Simulation summary

Formula	Space group	System	Method	Remark	Result
(1 0 1) Al5Cu4Fe surface	P4/mmm	d_slab = 8.6 Å	PBEsol	doubtful	E_vac − E_F 4.5 eV
PtS4Zr	P3m1	bismuth incorporated on the zirconium sublattice, substituted fraction x = 1/4	PET-OMat-S+D3(BJ) (machine-learned potential)	-	substitutional energy 4.7 eV